DFT results

formula & space group & method & magnetic moment [μB per atom] \\
\hline
CaCu2S2 & P-3m1 & optB86b-vdW & 0.00 \\